Compound & Functional & Activation barrier for insertion [kJ/mol] & Singlet–triplet gap of the inserting species [kJ/mol] \\
\hline
the insertion of SiH2 into H3C-SiH3 & OrbMol (a learned potential, on PBE0 structures) & 36.41 & 95.86 \\